DFT results

one N atom replacing one O atom in a-InGaZnO$_4$, O site coordinated by one Zn (1.97 Å), one Ga (2.01 Å) and two In (2.11, 2.54 Å) in the pristine host by HISS (remark: a learned potential made the glass; not checked against measurements, and a related check on crystals missed; one site in one model) => (+1/-1) thermodynamic transition level below the conduction band edge 1.20 eV, (+1/-1) thermodynamic transition level above the valence band edge 2.19 eV
self-trapped holes (a peroxide at charge +2) in amorphous In-Zn oxide (In:Zn = 1:3), on atoms within a few Å of an O site at the top of the valence band, originally bonded to Zn at 1.98 Å, Zn at 1.98 Å, In at 2.07 Å, Zn at 2.14 Å by HSE06 (remark: a learned potential made the glass; not checked against measurements, and a related check on crystals missed; one site in one model) => (+2/0) thermodynamic transition level below the conduction band edge 1.31 eV, (+2/0) thermodynamic transition level above the valence band edge 0.83 eV